* tetragonal ordered In0.2Ga0.8As (100) [I-4m2], 6.1 Å thin film: GGA-PBEsol γ_surf 0.69 J/m^2
* rhombohedral Sc4PdCu2Ga (10-10) [R-3m], 6.6 Å thin film: GAM (remark: doubtful: it includes the strain energy of another functional's geometry) γ_surf 1.66 J/m^2